Computed values

When the product complex of the gas-phase protolysis Ti(CH3CH(CH3)O)4 + CH3OH → Ti(CH3CH(CH3)O)3(CH3O) + CH3CH(CH3)OH (singlet) is calculated with ωB97M-V//ωB97X-D3(BJ) (remark: not checked against measurements), the enthalpy at 298 K relative to the separated reactants is -42.0 kJ/mol.